DFT results

formula; system; theory; remark; dopant or impurity segregation energy, bulk Cu substitutional site as zero (negative if trapped) [eV]
Au at the Σ11 (113)[1-10] symmetric tilt grain boundary of fcc Cu; solute swapped for a Cu atom 2.2 Å from the plane of the boundary, one per 0.85 nm² of boundary area; DFT-r2SCAN; this method missed its lab check; -0.07